Q: What does r²SCAN give for Rh interstitial migration in WC in P6̄m2 (remark: not checked against measurements)?
A: The migration energy in the (001) plane is 1.25 eV, the upper bound on the migration barrier for three-dimensional diffusion is 3.69 eV and the transition-state solution energy of Rh, highest saddle, vs. elemental bulk Rh is 11.93 eV.

Q: What does r²SCAN give for Sn interstitial migration in RhSi in Pnma (c > a > b) (remark: not checked against measurements)?
A: The migration barrier Em (∥ [010]) is 2.42 eV, the migration energy in the (100) plane is 2.62 eV, the migration barrier in all three dimensions is 2.64 eV and the transition-state solution energy of Sn, highest saddle, vs. elemental bulk Sn is 5.67 eV.

Task: estimate the RPBE on r2SCAN geometries result for Co migration by the vacancy mechanism in NbSi2 in P6222 (on Si's site, paired with a vacancy of Si) (remark: not checked against measurements; activation energies built on it missed their lab check).
Answer: migration barrier Em (∥ [001]) 0.78 eV, upper bound on the migration barrier for three-dimensional diffusion 1.10 eV and highest saddle-point energy for solute jumps, relative to the most stable solute–vacancy pair 0.78 eV

Q: What does RPBE on r2SCAN geometries give for Cr diffusion by exchange with a vacancy in IrO₂ in P4₂/mnm (replacing iridium, with an iridium-site vacancy as its partner) (remark: not checked against measurements; activation energies built on it missed their lab check)?
A: The migration barrier in all three dimensions is 3.90 eV and the highest saddle-point energy for solute jumps, relative to the most stable solute–vacancy pair is 2.57 eV.

Task: estimate the r²SCAN result for H interstitial transport along the (101̄2) twin in WC-structured TaN (remark: not checked against measurements).
Answer: [12̄10] migration barrier 0.65 eV, [101̄1̄] migration barrier 2.50 eV, excess migration barrier over bulk for the easiest direction -1.49 eV and migration barrier in the easiest direction minus the bulk's, plus the segregation energy -2.80 eV

Task: estimate the PBEsol on r2SCAN geometries result for Mg diffusion by exchange with a vacancy in Ni₂Al₃ in P3̄m1 (replacing aluminum, with an aluminum-site vacancy as its partner) (remark: not checked against measurements; an upper bound; activation energies built on it missed their lab check).
Answer: migration energy in the (001) plane 1.00 eV, upper bound on the migration barrier for three-dimensional diffusion 1.38 eV and highest saddle-point energy for solute jumps, relative to the most stable solute–vacancy pair 0.34 eV

Task: estimate the r²SCAN result for diffusion of the pair of substitutional Ti and a vacancy on Al sites along the (211) twin boundary in θ-CuAl2 (remark: not checked against measurements; a lower path may exist).
Answer: [011̄] migration barrier 1.40 eV, migration energy in the plane, orthogonal to [011̄] 1.40 eV, excess migration barrier over bulk for the easiest direction -0.10 eV and migration barrier in the easiest direction minus the bulk's, plus the segregation energy -0.37 eV

Q: What does r²SCAN give for Sc migration by the vacancy mechanism in NbB2 in P6/mmm (on Nb's site, paired with a vacancy of Nb) (remark: not checked against measurements; the ideal crystal is unstable in this method; activation energies built on it missed their lab check)?
A: The migration energy in the (001) plane is 6.15 eV, the upper bound on the migration barrier for three-dimensional diffusion is 8.80 eV and the highest saddle-point energy for solute jumps, relative to the most stable solute–vacancy pair is 5.31 eV.

Q: What does RPBE on r2SCAN geometries give for Zr diffusion by exchange with a vacancy in Ti₃SiC₂ in P6₃/mmc (replacing silicon, with a silicon-site vacancy as its partner) (remark: not checked against measurements; activation energies built on it missed their lab check)?
A: The migration energy in the (001) plane is 0.98 eV and the highest saddle-point energy for solute jumps, relative to the most stable solute–vacancy pair is 0.98 eV.

Q: What does RPBE on r2SCAN geometries give for Bi diffusion by exchange with a vacancy in NbN in P6̄m2 (replacing nitrogen, with a nitrogen-site vacancy as its partner) (remark: not checked against measurements; an upper bound; activation energies built on it missed their lab check)?
A: The migration energy in the (001) plane is 3.73 eV, the upper bound on the migration barrier for three-dimensional diffusion is 4.30 eV and the highest saddle-point energy for solute jumps, relative to the most stable solute–vacancy pair is 2.94 eV.

Q: What does r²SCAN give for Mg interstitial migration in Ni₃Si in Pm3̄m (remark: not checked against measurements)?
A: The migration barrier in all three dimensions is 1.80 eV and the transition-state solution energy of Mg, highest saddle, vs. elemental bulk Mg is 5.96 eV.

Q: What does r²SCAN give for diffusion of the pair of substitutional W and a vacancy on Al sites in bulk Al3Sc (remark: this method missed its lab check)?
A: The diffusion barrier is 2.34 eV.

Task: estimate the RPBE on r2SCAN geometries result for Mn diffusion by exchange with a vacancy in IrAl in Pm3̄m (replacing iridium, with an iridium-site vacancy as its partner) (remark: not checked against measurements; an upper bound; activation energies built on it missed their lab check).
Answer: migration barrier in all three dimensions 4.28 eV and highest saddle-point energy for solute jumps, relative to the most stable solute–vacancy pair 2.61 eV

Q: What does optB86b-vdW on r2SCAN geometries give for Pd interstitial migration in IrSi in Pnma (c > a > b) (remark: not checked against measurements)?
A: The migration barrier Em (∥ [010]) is 1.57 eV, the migration barrier in all three dimensions is 2.20 eV, the transition-state solution energy of Pd, highest saddle, vs. elemental bulk Pd is 3.16 eV, the ΔE (true interstitial − most stable form, on a host atom's site) is 0.55 eV and the Em for the direct interstitial mechanism, solute never residing on a host site is 1.35 eV.

Q: What does RPBE on r2SCAN geometries give for Au diffusion by exchange with a vacancy in ZrSi₂ in Cmcm (substitutional on the Zr site, bound to V_Zr, lattice parameters c < a < b) (remark: not checked against measurements; activation energies built on it missed their lab check)?
A: The migration barrier Em (∥ [100]) is 3.41 eV and the highest saddle-point energy for solute jumps, relative to the most stable solute–vacancy pair is 3.41 eV.

Task: estimate the optB86b-vdW on r2SCAN geometries result for Y diffusion by exchange with a vacancy in Ni₂Si in Pnma (substitutional on the Ni site, paired with a Ni vacancy, b < a < c setting) (remark: not checked against measurements; an upper bound; activation energies built on it missed their lab check).
Answer: migration barrier Em (∥ [100]) 1.53 eV, upper bound on the migration barrier for three-dimensional diffusion 1.86 eV and highest saddle-point energy for solute jumps, relative to the most stable solute–vacancy pair 1.04 eV

Task: estimate the RPBE result for diffusion of the interstitial C along the coincidence interface of NiAl(110) with N-terminated wurtzite AlN(000-1) (8:11 supercell match, relative rotation 12.4°, with the strain (3.7% and -2.7%) applied to AlN) (remark: the same calculation in r2SCAN missed its lab check; an idealized interface; some host atoms leave their sites in the lowest form).
Answer: [001] migration barrier 1.56 eV, [11̄0] migration barrier 1.14 eV, excess migration barrier over bulk for the easiest direction 0.73 eV and migration barrier in the easiest direction minus the bulk's, plus the segregation energy -0.90 eV

Task: estimate the r²SCAN result for Au diffusion by exchange with a vacancy in OsAl in Pm3̄m (replacing osmium, with an osmium-site vacancy as its partner) (remark: not checked against measurements; an upper bound; activation energies built on it missed their lab check).
Answer: migration barrier in all three dimensions 3.16 eV and highest saddle-point energy for solute jumps, relative to the most stable solute–vacancy pair 2.24 eV

Task: estimate the RPBE result for diffusion of the pair of substitutional Cl and a vacancy on Ru sites along the Σ3 (111)[11̄0] symmetric tilt grain boundary in CsCl-type RuAl (remark: not checked against measurements; may depend on the cell's width).
Answer: [11̄0] migration barrier 2.88 eV, [112̄] migration barrier 2.88 eV, excess migration barrier over bulk for the easiest direction 0.73 eV and migration barrier in the easiest direction minus the bulk's, plus the segregation energy -2.27 eV

Task: estimate the r²SCAN result for diffusion of the pair of substitutional Nb and a vacancy on Ni sites in bulk CsCl-type NiAl (remark: not checked against measurements).
Answer: diffusion barrier 2.75 eV

Task: estimate the RPBE on r2SCAN geometries result for Cr diffusion by exchange with a vacancy in MoSi₂ in I4/mmm (replacing molybdenum, with a molybdenum-site vacancy as its partner) (remark: not checked against measurements; an upper bound; activation energies built on it missed their lab check).
Answer: migration energy in the (001) plane 5.85 eV, upper bound on the migration barrier for three-dimensional diffusion 7.64 eV and highest saddle-point energy for solute jumps, relative to the most stable solute–vacancy pair 5.05 eV

Q: What does r²SCAN give for Be diffusion by exchange with a vacancy in TiSi in Pnma (on the Si site, paired with a V_Si, axes b < c < a) (remark: not checked against measurements; activation energies built on it missed their lab check)?
A: The migration barrier Em (∥ [010]) is 2.83 eV, the upper bound on the migration barrier for three-dimensional diffusion is 3.41 eV and the highest saddle-point energy for solute jumps, relative to the most stable solute–vacancy pair is 1.53 eV.

Task: estimate the PBEsol on r2SCAN geometries result for Pt migration by the interstitial mechanism in Ta4N3 in I4/mmm (vacancy-ordered rock-salt structure) (remark: not checked against measurements; a lower path may be missing).
Answer: migration energy in the (001) plane 4.30 eV, upper bound on the migration barrier for three-dimensional diffusion 4.71 eV and transition-state solution energy of Pt, highest saddle, vs. elemental bulk Pt 8.85 eV

Task: estimate the HSE result for B interstitial migration in zinc-blende CdTe (path: the lowest for long-range travel, charge +3) (remark: not checked against measurements).
Answer: activation energy for migration 1.28 eV, ΔVm (> 0 if the migration barrier rises under compression) -21.4 Å³, strain derivative of the migration barrier for biaxial strain in the (001) plane (tensile positive), minimum over orientations 26 meV/%, highest slope of migration energy vs. tensile biaxial strain in the (001) plane among hop orientations 42 meV/%, lowest (signed) strain coefficient of the migration energy among orientations, under uniaxial tension along [110] -11 meV/% and upper limit over orientations of the slope of hopping barrier versus tensile strain, uniaxial loading along [110] 37 meV/%

Q: What does PBEsol on r2SCAN geometries give for Zn diffusion by exchange with a vacancy in Mo₃Si in Pm3̄n (replacing molybdenum, with a molybdenum-site vacancy as its partner) (remark: not checked against measurements; an upper bound; activation energies built on it missed their lab check)?
A: The migration barrier in all three dimensions is 2.51 eV and the highest saddle-point energy for solute jumps, relative to the most stable solute–vacancy pair is 1.10 eV.

Q: What does r²SCAN give for Au interstitial migration in hafnon (HfSiO₄) (path: the lowest for long-range travel along one line, charge +1) (remark: not checked against measurements)?
A: The activation energy for migration is 0.19 eV, the ΔVm (> 0 if the migration barrier rises under compression) is -0.2 Å³, the rate of change of the diffusion barrier with equibiaxial tensile strain in the (001) plane is -14 meV/% and the slope of the hopping barrier versus tensile strain for uniaxial loading along [100] is -7 meV/%.

Task: estimate the HSE result for diffusion of Sc-site Ge via Sc vacancies in C-type Sc₂O₃ (path: the lowest for long-range travel, charge -2) (remark: not checked against measurements).
Answer: activation energy for migration 2.42 eV

Q: What does RPBE on r2SCAN geometries give for Ir migration by the vacancy mechanism in TiAlN2 in I41/amd (an ordered alloy, on N's site, paired with a vacancy of N) (remark: not checked against measurements; activation energies built on it missed their lab check)?
A: The migration barrier in all three dimensions is 3.36 eV and the highest saddle-point energy for solute jumps, relative to the most stable solute–vacancy pair is 1.09 eV.

Task: estimate the PBEsol on r2SCAN geometries result for Na diffusion by exchange with a vacancy in PtAl₂ in Fm3̄m (replacing aluminum, with an aluminum-site vacancy as its partner) (remark: not checked against measurements; activation energies built on it missed their lab check).
Answer: migration barrier in all three dimensions 0.92 eV and highest saddle-point energy for solute jumps, relative to the most stable solute–vacancy pair 0.92 eV

Q: What does HSE give for diffusion of the O self-interstitial in bulk corundum Al2O3 (charge 0) (remark: the same calculation in r2SCAN missed its lab check)?
A: The diffusion barrier is 1.49 eV.

Task: estimate the r²SCAN result for Sc diffusion by exchange with a vacancy in ZrN in Fm3̄m (replacing zirconium, with a zirconium-site vacancy as its partner) (remark: not checked against measurements; activation energies built on it missed their lab check).
Answer: migration barrier in all three dimensions 4.43 eV and highest saddle-point energy for solute jumps, relative to the most stable solute–vacancy pair 3.80 eV

Q: What does optB86b-vdW on r2SCAN geometries give for W diffusion by exchange with a vacancy in Ti₂AlC in P6₃/mmc (starting from W_Al + V_Al, lowest-energy pair with W moved to the Ti site) (remark: not checked against measurements; activation energies built on it missed their lab check)?
A: The migration energy in the (001) plane is 1.20 eV and the highest saddle-point energy for solute jumps, relative to the most stable solute–vacancy pair is 1.15 eV.